formula	case	theory	remark	result
hydroxylated monoclinic HfO2(-111), with 2.3 terminal OH and 2.3 bridging OH per nm²	C atom (bonded to 3 H and Si; one of 3 alike) of intact adsorbed SiMe3(NMe2), coverage 0.76 per nm²	HSE06 ΔSCF on r²SCAN+rVV10 geometries	not checked against measurements	ΔBE(C 1s) vs. C bonded to 3 H and 1 Si in Me3SiNMe2(g) -0.12 eV
(101) surface of α-cristobalite SiO<sub>2</sub> with a single-silanol density of 4.9 nm⁻²	C atom (in C2H6O2Sb; bonded to 2 H, O and C) of the adsorbed product of the step O-Sb(OEt)2* + H2O → O-Sb(OH)(OEt)* + EtOH (earlier: Sb(OEt)3 binds at O-H and loses OEt as EtOH), θ = 0.61 nm⁻²	HSE06 ΔSCF on r²SCAN+rVV10 geometries	not checked against measurements; the product may have lower forms; less sure, as electrons probably drifted into a level that the hole pulls down	core-level C 1s binding-energy shift (relative to C bonded to 2 H, O and C in gaseous Sb(OEt)3) 0.53 eV